trigonal ZrNb2SeTe5 in No. 156, +2.4% (0001) biaxial strain | r²SCAN+D3(BJ) | N(E) within ~0.2 eV of EF 0.657 states/eV per atom | average in-plane stress (σxx + σyy)/2 (tensile > 0) 2.305 GPa
Sr4GaSi3 in Pmm2, -0.5% uniaxial strain along [001] | DFT (r2SCAN) | maximum distance from Ga to its first-shell neighbors 2.550 Å | average strain perpendicular to the loading direction 0.098 %